PET-MAD, by classical dynamics predicts that NbBeB (P-6m2) (element: Be, temperature: 1200, vacancies: 2) (remark: an upper limit) has a base-10 logarithm of the beryllium tracer diffusivity D* (or its upper bound) at 1200 K and 2% vacancies on the Be sublattice, by MD using a universal MLIP of -7.86 cm²/s.